Simulation summary

compound & symmetry & case & theory & result & experiment \\
\hline
In5AlAs2Sb4 & P3m1 & +1% biaxial strain in the (0001) plane & B3PW91 & theoretical minimum vertical band gap 0.429 eV & - \\
Hf3N4 & Fd-3m & - & mBEEF & theoretical minimum vertical band gap 1.473 eV & Hf3N4 (cubic Th3P4 type, I-43d): band gap = 1.8 eV (nearly direct; spectroscopy combined with theory, soft X-ray spectroscopy) \\
rock-salt GaN & Fm-3m & -3% biaxial strain parallel to (111), zero out-of-plane strain & HSE06 & theoretical minimum vertical band gap 4.942 eV; energy relative to the unstrained structure 37.22 meV/atom; mean in-plane normal stress in the tension-positive convention -22.83 GPa & unstrained GaN (P63mc): band gap = 3.39 eV (300 K) \\
BeC2 & P4_2/mnm & - & LC-ωPBE & theoretical minimum vertical band gap 8.083 eV & - \\